DFT results

When rock-salt gallium mononitride is calculated with r²SCAN, the energy relative to the wurtzite structure is 467.1 meV/atom.